DFT results

[r2SCAN with HSE06 band edges] Zn4CdSe5 [R3m, no. 160], Se interstitial, optimal growth conditions for forming the defect: formation energy (charge +2, Fermi level at VBM) = 1.85 eV, formation energy (charge +1, Fermi level at VBM) = 1.75 eV, formation energy (charge 0, Fermi level at VBM) = 2.12 eV, formation energy (charge -1, Fermi level at VBM) = 4.21 eV, formation energy (charge -2, Fermi level at VBM) = 6.33 eV
[r2SCAN+rVV10 with HSE06 band edges] Na3SiSe4 [P2_1/c, no. 14], Na vacancy defect, on the 4e position, fractional coordinates 0.43, 0.61, 0.48 (remark: further charges may be stable): number of singly occupied orbitals in the 0 charge state = 1, number of singly occupied orbitals in the -1 charge state = 0.00